Calculated properties

Within DFT-LDA, a (100) surface slab of VCsS₃ (film thickness ~10 Å, plane indexed on the ordered lattice) is found to have a largest on-site spin moment of 0.006 μ_B.
Within BEEF-vdW, VMgO₃ (space group Cmcm) is found to have a largest on-site spin moment of 0.994 μ_B.
wurtz-stannite MnCu₂SiSe₄ was studied in DFT (PBEsol), where its largest on-site spin moment equals 4.144 μ_B.
Within HISS, the (100) BiMnCuSe₃ surface (space group P2₁/m) (15.1 Å thick film) (remark: not the ground state) is found to have a largest on-site spin moment of 4.593 μ_B.
FeGe₁₁N₁₂O₆ (space group P1) was studied in DFT (r2SCAN), where its largest on-site spin moment equals 3.074 μ_B.
Ag₄Na₂SrK₅As₄ (space group P1) (near pair) was studied in vdW-DF-C09, where its largest on-site spin moment equals 0.000 μ_B.
Within HISS, a Si-for-Bi substitution (Si_Bi) in AlBi₂ScO₆ (space group P2₁/c) (substitution level 1/8) (remark: doubtful: differences from other cells or methods may come from unequal k-meshes, smearings or other settings) is found to have a largest on-site spin moment of 0.189 μ_B.
U₂O₂Te (space group I4/mmm) was studied in vdW-DF2, where its largest on-site spin moment equals 2.702 μ_B.
the (112̄0) CoSrSeO₆ surface (space group P312) (7.3 Å thick film) was studied in HISS, where its largest on-site spin moment equals 1.858 μ_B.
Within DFT-LDA, BiCu₂AgF₈ (space group I4̄) is found to have a largest on-site spin moment of 0.000 μ_B.
Ni₂CoRb₂S₄ (space group Fmmm) was studied in DFT (r2SCAN), where its largest on-site spin moment equals 1.069 μ_B.
An atomically thin sheet of NiRe₂O₈ (nickel(II) perrhenate) (space group P3̄m1) (thickness of 2 layers) was studied in rMS-RPBEl, where its largest on-site spin moment equals 1.679 μ_B.
Mn substituting for Li in Li2O (space group Fm-3m) (1 in 32) was studied in DFT (r2SCAN), where its largest on-site spin moment equals 3.680 μ_B.
CaRuO4 (space group I41/amd) was studied in DFT (PBEsol), where its largest on-site spin moment equals 0.797 μ_B.
Within DFT (r2SCAN), Ce₅Si₃ (space group I4/mcm) is found to have a largest on-site spin moment of 1.024 μ_B.
Within DFT (r2SCAN), the (100) surface of KGdPdO3 (space group C2/m) (18.8 Å film) is found to have a largest on-site spin moment of 6.748 μ_B.